Ga2TeS2 (P1, #1) by PET-OMAD-S (machine-learned potential) → formation energy -0.52 eV/atom
Cu2CdSnTe2S2 (Fmm2, #42) by PBEsol → formation energy -0.26 eV/atom
cesium indium arsenide (Cs6InAs3) (P21/m, #11) by MACE-MPA-0+D3(BJ) (machine-learned potential) → formation energy -0.42 eV/atom
FeCoNi (I4mm) by PBE → formation energy -0.01 eV/atom
SiGeN2O (P21, #4) by SevenNet-0+D3(BJ) (machine-learned potential) → formation energy -1.20 eV/atom
V-Au-Zn compound VAuZn2 (P4/mmm, #123) by PBEsol → formation energy -0.07 eV/atom
Hf2SiGe3N8 (Cm, #8) by PBE (remark: doubtful: it includes the strain energy of another functional's geometry) → formation energy -0.61 eV/atom
pyrite PdSe2 by PBE (remark: doubtful: it includes the strain energy of another functional's geometry) → formation energy -0.19 eV/atom
Ge2Al2S5 (P-3m1), sheet, 1 layer by SevenNet-0 (machine-learned potential) (remark: doubtful: it includes the strain energy of another functional's geometry) → formation energy -0.58 eV/atom
In2PSb (P3m1, #156) by PBEsol → formation energy -0.08 eV/atom
TiTaGe2Si2 (C2, #5) by r2SCAN → formation energy -0.36 eV/atom
YSc2InAlN5 (Imm2, #44) by PBEsol → formation energy -1.33 eV/atom
α-cristobalite SiO2 (P41212, #92) by PBE (remark: doubtful: it includes the strain energy of another functional's geometry) → formation energy -2.60 eV/atom [observed: formation enthalpy -909.5 kJ/mol, or -3.142 eV/atom (α-cristobalite, 298 K)]
nickel platinum oxide (NiPt3O8) (P-3m1, #164) by rev-vdW-DF2 → formation energy -0.65 eV/atom
rock-salt InN (Fm-3m) by rev-vdW-DF2 (remark: doubtful: it includes the strain energy of another functional's geometry) → formation energy 0.17 eV/atom [observed: InN (P63mc): formation enthalpy -4.8 kcal/mol (298 K)]
Sc-Ag-Al compound ScAg2Al (Fm-3m, #225) by PBEsol → formation energy -0.38 eV/atom
ZnGe2SiTe2 (R3m, #160) by LDA (remark: doubtful: it includes the strain energy of another functional's geometry) → formation energy 0.05 eV/atom
ReSTe (P63mc, #186), two-dimensional crystal, 1 monolayer by PBE (remark: doubtful: it includes the strain energy of another functional's geometry) → formation energy 0.02 eV/atom
Ge5STe4 (Cm) by LDA (remark: doubtful: it includes the strain energy of another functional's geometry) → formation energy -0.11 eV/atom
Pb8C6SnGe (F-43m, #216) by MACE-MPA-0 (machine-learned potential) → formation energy 1.21 eV/atom
Sn4Hf3GeN8 (Pm, #6) by PBE (remark: doubtful: it includes the strain energy of another functional's geometry) → formation energy -0.45 eV/atom
Sn2Ge5C (Pm, #6) by PET-OMAD-S (machine-learned potential) → formation energy 0.50 eV/atom
BeZn2S3 (P3m1) by r2SCAN → formation energy -1.02 eV/atom
indium aluminum gallium phosphide (In6AlGaP8) (Pm, #6) by r2SCAN (remark: doubtful: it includes the strain energy of another functional's geometry) → formation energy -0.42 eV/atom
cobalt nickel silicide (CoNi2Si6) (Immm, #71) by PBEsol → formation energy -0.53 eV/atom
CdMgAl3GaO8 (R3m, #160) by LDA → formation energy -2.90 eV/atom
Li2Ag2SO (Immm, #71) by r2SCAN → formation energy -0.93 eV/atom
MoGeC2 (P3m1, #156) by PBEsol → formation energy 0.52 eV/atom
K2S3 (Cmc21) by PBEsol → formation energy -0.84 eV/atom [observed: formation enthalpy -474 kJ/mol (orthorhombic)]
Cd4Zn4S6TeSe (Fmm2, #42) by PET-OMat-S (machine-learned potential) → formation energy -0.66 eV/atom
HfSSe (P3m1, #156) by LDA (remark: doubtful: it includes the strain energy of another functional's geometry) → formation energy -1.53 eV/atom
Fe2Co3Ni3 (P-4m2) by PBE (remark: doubtful: it includes the strain energy of another functional's geometry) → formation energy -0.03 eV/atom